{"formula": "BaPt2As", "sg": "I-42d", "case": "-2% uniaxial strain along [110]", "xc": "r2SCAN", "volume [Å³/atom]": 28}
{"formula": "Pt2CuLi", "sg": "Pmmm", "xc": "MACE-MPA-0 (machine-learned potential)", "bulk modulus [GPa]": 115}